Q: What does PET-OMAD-S (machine-learned potential) give for ScW5 in Cmmm?
A: The shear modulus (Hill average) is 92.38 GPa, the Young's modulus (Hill average) is 244.6 GPa, the Poisson's ratio (Hill average) is 0.324, the longitudinal speed of sound in a polycrystal is 4.626 km/s, the transverse speed of sound in a polycrystal is 2.362 km/s and the elastic Debye temperature is 311.9 K.

Q: What does SevenNet-l3i5 (machine-learned potential) give for N1 P1 Se1 in P3_2?
A: The shear modulus (Hill average) is 17.33 GPa, the Young's modulus (Hill average) is 44.80 GPa, the elastic constant C11 is 55.07 GPa, the elastic constant C12 is 24.20 GPa, the elastic constant C13 is 24.38 GPa and the elastic constant C33 is 70.05 GPa.